1. CoFe8 (I4/mmm, tetragonal): MEAM (force field) G_VRH 83.48 GPa, aggregate Young's modulus Y (VRH) 217.5 GPa, elastic modulus C11 240.6 GPa, elastic modulus C12 157.5 GPa, elastic modulus C13 153.5 GPa, elastic modulus C33 243.6 GPa